formula & symmetry & system & method & result \\
\hline
FeN$_2$(010) surface & #58 & thickness t = 6.8 Å & LDA & computed band gap 0.0 eV \\
Sc6InN7 & R-3 & neutral N vacancy (next to 1 In and 5 Sc), 28-atom cell, from the pure elements & r²SCAN & formation energy 3.4 eV \\